Simulation summary

crystal & case & functional & remark & IAO atomic charge of germanium in the electronic ground state [e] \\
\hline
SiO2 on unstrained Si0.5Ge0.5(001) & Ge atom (bonded to 2 Si at 2.39 to 2.46 Å and 1 Ge at 2.53 Å; 0.0 Å from the defect's centre; 0.3 Å into the Si0.5Ge0.5 from the interface) at a Ge dangling bond (backed by two Si and one Ge) (charge -1; 0.3 Å into the Si0.5Ge0.5 from the interface) in a stack & HSE06 & one small model of the interface; the alloy is an ordered stand-in & -0.30 \\